First-principles data

| crystal | space group | functional | result | experimental value |
|---|---|---|---|---|
| PrMgPt | No. 189 | r²SCAN | energy width ΔE of the hyperbolic window 0.00 eV; average interband ε₂ between 800 and 2500 nm 39 | - |
| Y₃Zr | No. 187 | r²SCAN | largest spin magnetic moment in an atom-centered sphere 0.34 μ_B | - |
| AgAuS₄ | No. 13 | r²SCAN | calculated direct gap Eg,dir with spin-orbit coupling included 1.03 eV | - |
| Se | Cc | r2SCAN+rVV10 | E_hull 102 meV atom⁻¹; cohesive energy of the solid 2.60 eV atom⁻¹; crystallographic density Dx 3.78 g/cc | Se (P3121): cohesive energy = 227 kJ/mol (atomisation energy); Se (hexagonal-rhombohedral, gray, P3121): density = 4.8 g/cm³ |
| RbLiBeBr₄ | No. 11 | r2SCAN+rVV10 | minimum beryllium–bromine bond distance d_min 2.15 angstrom; minimum lithium–bromine bond distance d_min 2.51 angstrom; minimum rubidium–bromine bond distance d_min 3.41 angstrom | - |
| RbAuThTe₃ | No. 63 | r2SCAN+rVV10 | mean net atomic charge of Rb from Bader analysis 0.80 e; mean net atomic charge of Au from Bader analysis -0.42 e; mean net atomic charge of Th from Bader analysis 2.05 e; mean net atomic charge of Te from Bader analysis -0.81 e | - |
| hexagonal TcOF₄ | - | r2SCAN+rVV10 | E_hull 13 meV atom⁻¹; cohesive energy of the solid 4.32 eV atom⁻¹; crystallographic density Dx 3.55 g/cc | density = 3.42 g/cm³ (single crystal, trimeric form, X-ray density, X-ray diffraction) |
| Ca₂MgIr₂ | No. 71 | r²SCAN | site-averaged Ir spin moment (incl. induced contributions) 0.26 μ_B | - |
| Ag₂MnSbS₄ | No. 31 | HSE | calculated band-gap energy 0.00 eV | - |
| Sc₂InO | No. 63 | r²SCAN | average interband ε₂ between 800 and 2500 nm 25 | - |
| CaMgZn | No. 62 | r²SCAN | reflectance at a wavelength of 450 nm 68 %; reflectance at a wavelength of 550 nm 79 %; reflectance at a wavelength of 633 nm 81 %; reflectance at a wavelength of 650 nm 81 % | - |
| C₄H₂BrIN₂ | No. 62 | r2SCAN+rVV10 shifted to the HSE06 gap | real part of the refractive index for E ∥ a at 589 nm 2.05; n (E ∥ b, λ = 589 nm) 1.69; index of refraction for c-polarized light (589 nm) 2.20 | - |
| Ta₄AuC₂P | No. 187 | r²SCAN | density of states at the Fermi energy including spin-orbit interaction 0.36 per eV per atom | - |
| CaPd₄In₃ | No. 123 | r²SCAN | shear modulus of elasticity 32.1 GPa; elastic modulus (E) 87.5 GPa; ν 0.36; crystallographic density Dx 9.21 g/cc; bulk modulus 106 GPa; universal anisotropy factor AU 1.1 | - |
| copper(III) fluoride | No. 204 | r²SCAN | largest spin magnetic moment in an atom-centered sphere 1.11 μ_B; min E(other magnetic orders) − min E(altermagnetic orders) -66 meV per magnetic atom | - |
| C₅H₈ClNO₃ | No. 19 | r2SCAN+rVV10 | E_hull 190 meV atom⁻¹; cohesive energy of the solid 4.51 eV atom⁻¹; crystallographic density Dx 1.56 g/cc | - |
| La₃Zn₃Al₂ | No. 63 | r²SCAN | interband contribution to ε2 at 3 eV 10; interband contribution to ε2 at 5 eV 7.3 | - |
| NbRhGa | No. 194 | r²SCAN | shear modulus of elasticity 72.1 GPa; elastic modulus (E) 194 GPa; ν 0.34; crystallographic density Dx 9.76 g/cc; bulk modulus 205 GPa; universal anisotropy factor AU 0.94 | - |
| Ag₂TiSiO₅ | No. 129 | r²SCAN | cell volume per atom 12.7 Å^3/atom | - |
| Mg₃TiAu₁₂ | No. 123 | r²SCAN | heat of formation -0.33 eV atom⁻¹ | - |
| (O2)Pd2(HF)2(HF2)F8 | P-1 | r2SCAN+rVV10 | heat of formation -1.30 eV atom⁻¹ | - |
| NaSrNb₂O₆F | No. 119 | r²SCAN | magnitude of CQ(Sr) 20.1 MHz; position of the highest-frequency peak in the strontium NQR spectrum 3.35 MHz; EFG Vzz (Nb) 5.79 ×10²¹ V/m²; quadrupole asymmetry parameter for niobium 0.01; magnitude of CQ(Nb) 44.8 MHz; position of the highest-frequency peak in the niobium NQR spectrum 7.46 MHz | - |
| Mn₃Cr₄CmO₁₂ | No. 204 | r2SCAN+U | magnitude of ms(Mn) with SOC 3.44 μ_B; magnitude of ms(Cr) with SOC 2.41 μ_B; absolute local spin moment on curium including SOC 6.44 μ_B; total spin magnetization with SOC 17.16 μB per formula unit | - |
| Ba2Sr4Sb3F2 | I4/mmm | r2SCAN+rVV10 | small-sphere absorption in water over the 400–700 nm range 8.1 μm²/μm³; small-sphere absorption in water over the 700–1350 nm range 5.4 μm²/μm³ | - |
| TiTaPd₄ | No. 123 | r²SCAN | DOS(EF) 0.33 per eV per atom | - |
| Sr₂MgCu₃Sn₄ | No. 115 | r²SCAN | bulk modulus 59 GPa | - |
| Li₂Pb₅Cl₁₂ | No. 12 | r2SCAN+rVV10 | EFG Vzz (Li) -0.039 ×10²¹ V/m²; quadrupole asymmetry parameter for lithium 0.95; magnitude of CQ(Li) 0.038 MHz; position of the highest-frequency peak in the lithium NQR spectrum 0.021 MHz | - |
| BaMgGa₃ | No. 63 | r²SCAN | average interband ε₂ between 800 and 2500 nm 25 | - |
| La₂Rh₂In | No. 127 | r²SCAN | avg. Bader vol. (La) 21.5 Å³; avg. Bader vol. (Rh) 23.8 Å³; avg. Bader vol. (In) 26.4 Å³ | - |
| Sr₄N₂F₅ | No. 71 | r²SCAN | 44 component of the elastic stiffness tensor in Voigt notation 18.4 GPa; 55 component of the elastic stiffness tensor in Voigt notation 29.7 GPa; 66 component of the elastic stiffness tensor in Voigt notation 32.4 GPa | - |
| TiTa₅Mo₆ | No. 71 | r²SCAN | Re εr at 633 nm wavelength -2.2; imaginary part of the relative permittivity at 633 nm 16 | - |
| Co₂Sn₃Te₃ | No. 148 | r²SCAN | Pugh ratio (K/G) 1.42; longitudinal wave speed cL 4.55 km s⁻¹; transverse sound velocity 2.74 km s⁻¹; vm 3.03 km s⁻¹; ΘD 314 K; amorphous limit of the lattice thermal conductivity 0.67 W/mK | - |